Relaxed structures from a DFT study of Sc on Hf's site next to interstitial H in HfO2 (Pca21)

They can include metastable forms and reference structures, such as a clean host or a free molecule. Learned potentials proposed many of the starting structures, and made any amorphous part.

A periodic cell (HHf47O96Sc, charge -2), relaxed in r2SCAN:
145
Lattice="-5.2462 -10.0603 5.0588 -5.2462 5.0301 -10.1176 5.2462 -5.0301 -10.1176" pbc="T T T"
Hf -0.184 -1.155 -17.788
O -1.412 -4.845 -16.435
O -1.407 0.199 -16.432
O -0.688 -2.157 -15.867
O -3.315 -2.882 -15.85
Hf -2.449 -6.217 -15.173
Hf 0.168 -3.844 -15.187
Hf -2.438 -1.172 -15.185
O -3.835 -5.23 -13.905
O -1.215 -4.828 -13.913
O -3.829 -0.197 -13.922
O -1.217 0.192 -13.905
O -1.916 -7.189 -13.355
O -4.546 -7.882 -13.341
O -4.549 -2.879 -13.336
O 0.702 -2.873 -13.343
O -1.924 -2.163 -13.345
Hf -2.78 -8.871 -12.627
Hf -5.422 -6.206 -12.642
Hf -0.152 -6.188 -12.648
Hf -2.795 -3.859 -12.648
Hf 2.451 -3.88 -12.645
Hf -0.175 -1.178 -12.64
Hf -2.822 1.171 -12.635
O -4.026 -10.265 -11.397
O -1.413 -9.861 -11.368
O -4.023 -5.235 -11.374
O 1.226 -5.211 -11.41
O 3.879 -4.882 -11.379
O -1.404 -4.834 -11.383
O -4.018 -0.202 -11.394
O -1.404 0.208 -11.386
O -3.325 -7.902 -10.807
O -5.934 -7.194 -10.81
O -0.716 -7.189 -10.827
O -3.315 -2.879 -10.818
O 1.936 -2.87 -10.825
O -5.946 -2.208 -10.798
O -0.696 -2.162 -10.824
O -3.367 2.205 -10.843
Hf -2.46 -11.239 -10.118
Hf -5.086 -8.913 -10.127
Hf 0.143 -8.882 -10.092
Hf -2.455 -6.199 -10.116
Hf -5.076 -3.87 -10.108
Hf 0.182 -3.882 -10.134
Hf -2.478 -1.155 -10.131
Sc -5.082 1.2 -10.092
Hf 2.958 -6.247 -10.04
H -5.604 3.673 -9.605
O -3.848 -10.26 -8.854
O 1.385 -5.256 -8.875
O -1.226 -4.83 -8.855
O -3.85 -0.218 -8.852
O -1.226 0.203 -8.873
O -1.243 -9.874 -8.835
O -3.841 -5.238 -8.833
O -6.461 -4.842 -8.841
O 3.925 -4.622 -8.794
O -6.512 0.206 -8.847
O -1.932 -12.227 -8.277
O -4.554 -7.905 -8.284
O -7.165 -7.194 -8.287
O -1.928 -7.198 -8.303
O -4.558 -2.872 -8.297
O 0.692 -2.86 -8.329
O -7.176 -2.178 -8.27
O -1.936 -2.156 -8.303
O 0.66 -7.935 -8.235
O 3.255 -7.161 -8.188
O -4.541 2.131 -8.189
Hf -0.183 -11.245 -7.576
Hf -2.801 -8.887 -7.583
Hf 2.434 -8.919 -7.576
Hf -5.418 -6.204 -7.575
Hf -0.17 -6.203 -7.595
Hf -8.047 -3.875 -7.578
Hf -2.802 -3.849 -7.589
Hf 2.42 -3.846 -7.592
Hf -0.176 -1.166 -7.617
Hf -5.424 -1.15 -7.616
Hf -2.814 1.186 -7.61
O -1.388 0.217 -6.351
O -4.028 -10.252 -6.324
O 1.213 -10.264 -6.309
O -1.41 -9.871 -6.311
O -9.293 -5.262 -6.342
O -4.038 -5.219 -6.296
O 1.212 -5.223 -6.333
O -6.659 -4.836 -6.308
O -1.418 -4.836 -6.32
O -4.042 -0.186 -6.34
O -3.32 -7.879 -5.767
O -5.951 -7.193 -5.76
O -0.694 -7.185 -5.759
O -8.58 -2.88 -5.763
O 1.926 -2.862 -5.77
O -3.334 -2.846 -5.808
O -0.695 -2.165 -5.831
O -0.699 -12.244 -5.745
O -5.936 -2.162 -5.748
O -3.29 2.137 -5.726
Hf -5.073 -8.881 -5.063
Hf -7.702 -6.209 -5.056
Hf 0.164 -3.857 -5.071
Hf -2.462 -1.147 -5.13
Hf 0.167 -13.965 -5.05
Hf -2.448 -11.241 -5.046
Hf 0.17 -8.874 -5.049
Hf -2.452 -6.179 -5.02
Hf -5.04 -3.841 -5.014
O -3.846 -10.236 -3.808
O -1.21 -9.858 -3.791
O -9.038 -5.163 -3.788
O -6.429 -4.825 -3.776
O -1.168 -4.831 -3.776
O -3.837 -0.193 -3.817
O -1.226 0.208 -3.81
O -3.783 -5.182 -3.746
O -1.932 -2.164 -3.433
O -1.911 -7.219 -3.252
O 0.74 -2.838 -3.324
O -1.968 -12.15 -3.184
O -4.543 -7.878 -3.245
O -7.165 -7.178 -3.233
O -4.513 -2.847 -3.19
Hf -0.202 -1.207 -2.586
Hf -2.787 -8.893 -2.533
Hf -5.381 -6.17 -2.518
Hf -0.168 -6.198 -2.498
Hf -2.676 -3.733 -2.385
O -4.031 -10.26 -1.281
O -1.41 -9.869 -1.254
O -1.475 -5.004 -1.282
O -4.055 -5.188 -1.228
O -0.987 -2.507 -1.167
O -3.332 -7.899 -0.727
O -5.934 -7.178 -0.696
O -3.375 -2.842 -0.594
Hf -2.453 -11.244 0.003
Hf -5.076 -8.888 -0.014
Hf -2.475 -6.216 0.022
O -3.834 -10.24 1.24
O -3.876 -5.25 1.287
O -4.553 -7.902 1.821
